Simulation summary

When Mn on the Cu site in Na5CuO2S (space group P4/mmm) (substitution level 1/4) is calculated with optB88-vdW, the cell spin magnetic moment is 4 μ_B and the largest local magnetic moment (spin contribution) is 3.876 μ_B. When SrCaZn2Si2 (space group P-3m1) is calculated with DFT-r2SCAN, the density of electronic states g(E) within roughly 0.2 eV on either side of the Fermi level is 0.182 states/eV per atom. We ran DFT (LDA) on Zn on the Al site (site 2 of 3) in FeAl6 (space group Cmcm) (substitution level 1/24) and found that its density of electronic states g(E) within roughly 0.4 eV on either side of the Fermi level is 0.324 states/eV per atom. When Cs2CdGeS4 (space group I-4) is calculated with DFT-PBEsol, the electron effective mass m* is 0.41 mₑ. When a neutral H interstitial in BeH2 (space group I-42d) (in the beryllium-rich limit, using a cell of 48 atoms) is calculated with MACE-MPA-0 (machine-learned potential), the formation enthalpy is 1.5 eV. When the (100) surface of BaPdCuSb2 (space group P4/nmm) (7.0 Å film) is calculated with DFT-r2SCAN, the vacuum work function is 4.0 eV. When the (11-20) surface of In2Al2P3As (space group P3m1) (6.1 Å film) is calculated with sX-LDA, the E_vac − E_CBM is 4.4 eV. When a neutral H interstitial in La4SnAsS2 (space group P2/m) (32-site supercell) is calculated with r2SCAN+SOC, the density of electronic states g(E) within roughly 0.4 eV on either side of the Fermi level is 0.297 states/eV per atom. We ran SOGGA on BeZn2STe2 (space group P63mc) and found that its frequency of the lowest Γ-point optical mode (negative values denote imaginary frequencies) is 30.37 cm-1. We ran HLE17 on Sn substituting for As in Cu3AsS4 (space group I-42m) (1 in 4) and found that its density of electronic states g(E) within roughly 0.4 eV on either side of the Fermi level is 0.369 states/eV per atom. We ran DFT-HSE06 on Hf5Si3 (space group P-31m) and found that its density of electronic states g(E) within roughly 0.4 eV on either side of the Fermi level is 0.353 states/eV per atom. We ran WC on the (001) Hf2CrN3 surface (space group Immm) (9.2 Å thick film) and found that its net spin moment is 0.4 Bohr magnetons per atom. We ran SCAN on CePdSb2 (space group P4/nmm) and found that its density of electronic states g(E) within roughly 0.4 eV on either side of the Fermi level is 1.560 states/eV per atom. We ran DFT-r2SCAN on a neutral Zr-on-Al antisite defect in L12 ZrAl3 (32-site supercell) and found that its density of electronic states g(E) within roughly 0.4 eV on either side of the Fermi level is 0.392 states/eV per atom. When Y substituting for Ca (site 2 of 3) in Ca3Gd4O9 (space group R3) (1 in 6) is calculated with DFT-PBEsol, the calculated width of the largest electronic gap close to EF is 2.616 eV and the calculated energy separation between the highest filled and lowest empty states is 0.000 eV. When the (110) FeF2 surface (space group C2/m) (12.0 Å thick film) is calculated with WC (remark: not the ground state), the ionization energy is 4.6 eV.